DFT results

We ran HSE06 on CsTlF$_3$ (Fm$\bar{3}$m, no. 225) and found that its computed least direct gap is 3.75 eV and its computed band gap with spin-orbit coupling is 3.15 eV.

We ran HSE06 on Lu$_3$ScO$_6$ (R$\bar{3}$, no. 148) and found that its computed least direct gap is 5.92 eV, its density is 8.22 g/cm³ and its energy above competing phases is -2 meV/atom.